Simulation summary

Q: What does scalar-relativistic r²SCAN give for a pair of neutral K and Kr atoms in vacuum (krypton projectile, potassium target at rest, energies in the laboratory system, classical scattering by the repulsive branch of the lowest state identified) (remark: not checked against measurements)?
A: The S_n(E = 314 eV) is 618 eV Å², the S_n(E = 943 eV) is 1040 eV Å², the S_n(E = 3143 eV) is 1630 eV Å² and the S_n(E = 9430 eV) is 2360 eV Å².

Q: What does r2SCAN meta-GGA give for an O atom (bonded to 1 Ga and 2 Zn; 3.62 Å from the defect) at interstitial H (charge -1; as H on metal; nearest metals Zn at 1.6 Å, In at 2.5 Å, Zn at 2.7 Å, Zn at 3.0 Å and In at 3.1 Å) in low-density a-InGaZnO4 (ρ = 4.75 g/cm³) (remark: such values missed their lab check; a learned potential made the glass; usually not the lowest form at this charge; includes a lasting rearrangement of the glass)?
A: The NQCC C_Q for ¹⁷O is 3.95 MHz and the η_Q is 0.73.

Q: What does RPBE//rev-vdW-DF2 give for the reaction cyclo[CH2CH2CH2CH2CH2]* → cyclo[CH2CH2CH2CH2CH]* + H* on Al-terminated γ-TiAl(110)?
A: The E_TS relative to the gas-phase reactant is 1.89 eV.

Task: estimate the PBE0-D3(BJ) result for the gas-phase reaction Sb(NEt2)3 → Sb(NEt2)2 + NEt2 (remark: not checked against measurements).
Answer: bond dissociation energy at 298 K (as an enthalpy) 215.2 kJ mol⁻¹ and reaction entropy at a temperature of 298 K and a pressure of 1 bar 217 J/(mol K)

Q: What does a collision-limit estimate on ωB97M(2)//PBE0-D3(BJ) give for the gas-phase reaction [Cu(OAc)]2 → 2 Cu(OAc) (remark: not checked against measurements)?
A: The log10 of an upper bound on the high-pressure rate constant in s⁻¹ at 200 °C is -23.4, the log10 of an upper bound on the high-pressure rate constant in s⁻¹ at 300 °C is -15.8 and the log10 of an upper bound on the high-pressure rate constant in s⁻¹ at 400 °C is -10.5.

Task: estimate the DFT-LDA result for Ruddlesden-Popper Sr3Ti2O7 with 1 Sr replaced by Ca per 2 formula units (stress-free, space group P1, the ideal Ruddlesden-Popper cell's axes a ≤ b) (remark: not checked against measurements; includes local shifts around the defects).
Answer: average polar shift of Ti in the a direction 0.005 Å, average polar displacement of Ti along b 0.025 Å and c component of the average Ti polar displacement 0.003 Å

Task: estimate the ωB97X-D3(BJ) result for gaseous AlMe2(tBu)⁺ (doublet, cation of: (tert-butyl)dimethylaluminium).
Answer: shortest distance from the central aluminum atom to a ligand carbon atom 1.920 Å, longest Al(center)–C(ligand) distance 2.219 Å, minimum C-Al-C angle 110 ° and max. bond angle C-Al-C 140 °

Task: estimate the r²SCAN on HSE06 geometries result for Co on Ga's site in wurtzite GaN (P63mc) (charge 0, spin 2, about Cs symmetry, nucleus: Co with 4 N at 1.94 to 1.96 Å, part of the defect and with the most spin) (remark: not checked against measurements).
Answer: C_Q(⁵⁹Co) 180 MHz

Task: estimate the PBEsol ΔSCF on r²SCAN+rVV10 geometries result for an O atom (in C2H5O2; bonded to H and C) of reacted acetic acid (turned into C2H5O2 (with H from the slab, on Si)) on Si0.5Ge0.5(100)-(2×1) with the dangling bond of every dimer atom saturated by one H (adsorbed at a surface density of 0.82 × 10¹⁴ per cm²) (remark: one random arrangement of the alloy; other products may be lower).
Answer: oxygen 1s ionisation energy referred to the adsorbate-free surface's vacuum level after calibration against a single measured line 537.63 eV

Q: What does HSE06 on r²SCAN geometries give for a Zn atom (bonded to 5 O; 2.77 Å from the defect) at an O vacancy holding one H (charge -1; as H on metal; the missing O was bonded to 3 In and 1 Ga; nearest metals Ga at 1.6 Å, In at 1.7 Å, In at 2.3 Å, In at 2.5 Å and Ga at 3.7 Å) in amorphous phase of In-Ga-Zn-O with 3:2:1 cation stoichiometry (remark: such values missed their lab check; a learned potential made the glass; it may ionize in a larger cell; metals trap two of the electrons, and in HSE06 such forms are almost never as stable as charge +1)?
A: The QCC C_Q for Zn-67 is 19.6 MHz.

Q: What does GGA-PBEsol give for wurtzite Al0.67Sc0.33N doped with 16.7% B on the cation sites (film orientation (0001), +2% biaxial strain, single quasi-random Al24Sc16B8N48 supercell, mono-domain) (remark: the same calculation in r2SCAN+rVV10 missed its lab check)?
A: The d33,f (clamped film, out-of-plane) is 20.86 pm/V.

Task: estimate the r²SCAN+rVV10 result for the reaction Hf* + TMEDA(g) → Hf(TMEDA)* (TMEDA = tetramethylethylenediamine) at a top Hf atom (originally bonded to 6 F) on amorphous HfF4 (1.39 nm² cell) (remark: not checked against measurements; one site of one small amorphous model).
Answer: ΔE_rxn for the ligand-uptake step -2.40 eV

Task: estimate the scalar-relativistic LDA result for a pair of neutral Ne and Co atoms in vacuum (ΔE = E_pair − ΣE_atom, lowest electronic state identified) (remark: not checked against measurements).
Answer: interaction energy at a separation of 0.45 Å 725.6 eV, interaction energy at a separation of 0.5 Å 519.5 eV, interaction energy at a separation of 0.6 Å 285.6 eV, interaction energy at a separation of 0.7 Å 169.6 eV, interaction energy at a separation of 0.8 Å 105.5 eV and interaction energy at a separation of 0.9 Å 65.34 eV

Q: What does rev-vdW-DF2 give for the reaction CH3CNHCH3* → CH3CNHCH2* + H* on Ru(10-15) (remark: not checked against measurements)?
A: The surface reaction energy ΔE, each adsorbate in its own cell is -0.30 eV.

Task: estimate the PBEsol + Boltzmann transport with a constant relaxation time result for Pb3CdZr5 (P63/mcm) (after r2SCAN structural relaxation) (remark: the same calculation in r2SCAN missed its lab check on Hall coefficients for a constant mean free path; so anisotropic that a polycrystal's value can lie far from the mean).
Answer: ordinary low-field Hall coefficient R_H for B ∥ a at 295 K (negative for electrons) -4.96 ×10⁻¹⁰ m³/C, ordinary weak-field Hall coefficient at 295 K with the field along the c axis (negative for electron-like carriers) 17.4 ×10⁻¹⁰ m³/C and 295 K ordinary Hall coeff. (low field, avg. over directions, − for electrons, + for holes) 2.50 ×10⁻¹⁰ m³/C

Q: What does r2SCAN meta-GGA give for a single N vacancy at a mixed ⟨c+a⟩ TD in AlN (aluminum nitride) (P63mc) (1/3⟨11-23⟩(1-100) slip system, dislocation line along [0001], lowest-energy core configuration found, 1 defect per 10.0 Å of dislocation length) (remark: this method missed its lab check in Si; may not be converged with the cell's size)?
A: The dislocation binding energy for a Fermi level 0.9 eV above the valence band maximum, positive if attractive is 3.75 eV and the dislocation binding energy for a Fermi level 3.58 eV above the valence band maximum, positive if attractive is 4.27 eV.

Q: What does HSE06 hybrid DFT give for a complex of C replacing O and N replacing O in ordered Hf0.5Zr0.5O2 (Pc) (alloy with ordered site occupancies, energetically preferred defect structure taken separately for each charge) (remark: not checked against measurements)?
A: The relaxation volume for q = +1, E_F at the VBM is 5.9 Å³, the defect relaxation volume in charge state +1 at E_F = E_CBM is 7.7 Å³, the dE_f/dε_∥ ((001) biaxial strain, tension positive, charge state +1, E_F = E_VBM) is -304 meV/% and the formation energy strain slope, uniaxial tension ∥ [100], q = +1, E_F − E_VBM = 0 is -135 meV/%.

Task: estimate the r²SCAN+rVV10 result for the etch step (*Si)2(*SiBr)SiBr + Br2(g) → (*Si)(*SiBr)SiBr2 + *SiBr (Br2 breaking the Si-Si back bond) on Si(100)-(2×1), with one Br on each dimer atom (1.18 nm² cell) (remark: not checked against measurements).
Answer: pre-reaction adsorption energy, negative for a bound state -0.24 eV and E(product) − E(separated reactants) -0.07 eV

Q: What does r2SCAN meta-GGA give for a complex of Sn replacing Hf and F in an interstitial position in monoclinic hafnium oxide (P21/c) (defect charge of -3)?
A: The Bader effective charge of an individual O atom at a distance of 3.0 Å from the defect center is -1.35 e, the Bader effective charge of an individual Hf atom at a distance of 3.2 Å from the defect center is 2.66 e, the average Bader charge of 2 O atoms 3.3 Å from the defect center is -1.33 e, the Bader effective charge of an individual O atom at a distance of 3.4 Å from the defect center is -1.32 e, the Bader effective charge of an individual O atom at a distance of 3.6 Å from the defect center is -1.35 e and the Bader effective charge of an individual O atom at a distance of 3.7 Å from the defect center is -1.35 e.

Task: estimate the r²SCAN+rVV10 result for a freestanding (11-20)-oriented film of wurtzite ZnO (P63mc, 10 cation layers thick) (with 1 adsorbed NH3 per face in a 29 Å² surface unit cell) (remark: not checked against measurements; sensitive to the arrangement of H; the k-mesh can miss a band edge).
Answer: bulk-referenced electron affinity (average of the two surfaces) 3.13 eV

Task: estimate the rev-vdW-DF2 with spin-orbit coupling result for a SnSe2 monolayer on a polar CuInP2Se6 monolayer (√3×√3-on-1×1 heterostructure, rotation angle θ = 30°, misfit strain in the polar layer, which is polarized toward the SnSe2 on its Cu-containing side) (remark: not checked against measurements).
Answer: valence band maximum relative to the vacuum above (at Γ in the supercell's folded zone) -5.935 eV, layer 1 contribution to the VBM (layers counted from the bottom) 95 %, layer 2 contribution to the VBM (layers counted from the bottom) 5 %, conduction band minimum relative to the vacuum above (at M in the supercell's folded zone) -5.378 eV, wavefunction weight on layer 1 from the bottom at the conduction band edge E_c 10 % and wavefunction weight on layer 2 from the bottom at the conduction band edge E_c 90 %

Q: What does ωB97M-V/C-PCM//B3LYP-D4 give for the aqueous oxidation of the Si-H bond of Si(SiH3)F2-H (a cluster model of silicon) by HO2⁻ (3 further explicit waters, etchant at 1 mol/L, an alternative to the lowest path found, multistep oxidation) (remark: this method missed its lab check; rough, as a constrained structure stands in for a saddle; probably too high, as this functional overestimates saddles with a long O-O bond)?
A: The ΔG‡ at 25 °C (maximum rise in G from the reactants or any prior minimum) is 77.4 kJ mol⁻¹.

Q: What does r²SCAN-D4//ωB97X-D3(BJ) give for the gas-phase reaction Ru(cyclo[CHCHCHCHN])(EtCp) + Si(OH)(NH2)3 → Ru(OSi(NH2)3)(EtCp) + cyclo[CHCHCHCHNH] (second reactant: a molecular model of a silanol on nitride; surface modeled: silicon nitride) (remark: not checked against measurements; the saddle lies below the separated products; another of the model's groups binds in the highest saddle, which may lie too low; part of the path wasn't followed, so the barrier may be higher)?
A: The enthalpic barrier at 298 K from infinitely separated reactants along the singlet reaction path is 59.2 kJ mol⁻¹.

Q: What does HSE06 hybrid DFT give for a complex of F replacing O and the O vacancy in monoclinic zirconia (P21/c) (ground-state structure at each charge state q) (remark: the supercell may bias an open shell's anisotropy; not checked against measurements)?
A: The formation energy sensitivity to equibiaxial tensile strain in the (001) plane for the defect with charge 0, ∂E_form/∂ε is -32 meV/% and the formation energy change per unit tensile strain under [100] uniaxial stress, defect charge 0 is -5 meV/%.